Calculated properties

With one-shot HSE06 on r²SCAN+rVV10 orbitals and geometries, we obtain for an isolated slab with 4 metal-atom layers built from bulk P42/nmc Hf0.5Zr0.5O2 in the (001) orientation (indexed with a = 3.6 Å, b = 3.6 Å, c = 5.2 Å, alternating Hf/Zr layers, coverage of 2 H2O per 26 Å² surface cell on each side) (remark: the same calculation in r2SCAN+rVV10 missed its lab check; it may have no barrier to the lower form; only metastable) a surface energy (mean of both faces, relative to the crystal and free H2O at 0 K) of 0.13 J/m2 and an energy change from the bare film (per H2O taken up, negative if favorable) of -0.924 eV.

With LDA on r²SCAN+rVV10 geometries, we obtain for an isolated slab with 6 metal-atom layers built from bulk ferroelectric Pca21 ZrO2 in the (100) orientation (polar axis along c, 1 NH3 adsorbed on each surface per 26 Å² cell) (remark: not checked against measurements) a surface energy (mean of both faces, relative to the crystal and free NH3 at 0 K) of 0.67 J/m2, an energy relative to the bulk monoclinic (P21/c) phase and free NH3 at 0 K of 219.8 meV per cation, an energy of the crystal that it was cut from relative to the bulk monoclinic (P21/c) phase of 40.1 meV per cation and an energy change from the bare film (per NH3 taken up, negative if favorable) of -1.712 eV.

Calculations on an isolated slab with 8 metal-atom layers built from bulk P42/nmc HfO2 in the (100) orientation (indices for (a, b, c) = (3.6, 3.6, 5.2) Å, 5 H2O(ads) per 37 Å² on each side) with PBEsol on r²SCAN+rVV10 geometries (remark: the same calculation in r2SCAN+rVV10 missed its lab check; it may have no barrier to the lower form; only metastable) yield a surface energy (mean of both faces, relative to the crystal and free H2O at 0 K) of -0.93 J/m2.

Calculations on a (211) slab of CoSi2 (Fm-3m, cubic) with r²SCAN+rVV10//rev-vdW-DF2 (remark: not checked against measurements) yield a surface energy of 2.37 J/m2.